Simulation summary

## orthorhombic BiIn2S4 (Imma)
r2SCAN+rVV10 results
N(E_F) with SOC: 0.30 per eV per atom

## cubic GeIn7O8Pt (F-43m)
r2SCAN results
N(E_F) with SOC: 0.19 per eV per atom

## Ge5Te6 (R-3m)
r2SCAN+rVV10 results
N(E_F) with SOC: 0.46 per eV per atom

## PtGaCrO6 (P42nm)
r2SCAN results
N(E_F) with SOC: 0.10 per eV per atom

## tetragonal GeSTh (I4/mmm)
r2SCAN results
N(E_F) with SOC: 0.22 per eV per atom

## InAlTe2 (I4/mcm)
r2SCAN+rVV10 results
N(E_F) with SOC: 0.006 per eV per atom

## AgPdTeO6 (P-31c)
r2SCAN results
N(E_F) with SOC: 0.32 per eV per atom